Computed values

Al2Cu (I4/mcm), C16 structure, in tension along [110], other stresses relaxed by r²SCAN (remark: past the first instability in r2SCAN) -> spacing of the Al-Al neighbours stretched most by the load at 5% strain in tension 2.914 Å, spacing of the Al-Al neighbours stretched most by the load at 7.5% strain in tension 2.956 Å, spacing of the Al-Al neighbours stretched most by the load at 10% strain in tension 3.005 Å, spacing of the Al-Al neighbours stretched most by the load at 12.5% strain in tension 3.064 Å
rupture of the silicon-silicon bond in SiH(OSiH3)2-SiH3 (a molecular model of native oxide on Si) on attack by the OH⁻ ion in water, 3 further explicit waters, etchant at 1 mol/L, associative path by ωB97M-V/SMD//B3LYP-D4 (remark: this method missed its lab check) -> activation free energy ΔG‡ from the isolated reactants to TS1 at 25 °C (H transfer with formation of the Si-O bond) 35.7 kJ mol⁻¹
polar o-phase (Pca21) ZrO2 (011) film with 8 layers of metal ions and vacuum on both sides, polar axis c, at -3% biaxial strain, bare by r²SCAN+rVV10 (remark: not checked against measurements; it may have no barrier to the lower form; only metastable) -> distance between cation planes 1 and 2, counting from the positively polarised side 1.937 Å, distance between cation planes 2 and 3, counting from the positively polarised side 1.802 Å, distance between cation planes 3 and 4, counting from the positively polarised side 1.816 Å, distance between cation planes 4 and 5, counting from the positively polarised side 1.890 Å, distance between cation planes 5 and 6, counting from the positively polarised side 1.793 Å, distance between cation planes 6 and 7, counting from the positively polarised side 2.006 Å
Si(110) covered with hydrogen except at the reacting site, band of the antisymmetric Si-H stretch of SiH3 bonded to Si (one mode per cell) at the reacting site after the step Si2H6(g) → Si2H5* + H* (at two bonded surface atoms (bare Ge and bare Ge)), 1.3 nm² cell by r²SCAN+rVV10 (remark: not checked against measurements; the product may have lower forms) -> IR intensity per cell from the dynamic dipole normal to the surface 2.2 km/mol